Calculated properties

We ran DFT (r2SCAN) on diffusion of the pair of substitutional As and a vacancy on Si sites along the (211) twin boundary in C11b MoSi2 (remark: not checked against measurements) and found that its defect segregation energy with respect to bulk MoSi2 (negative = bound) is -0.86 eV.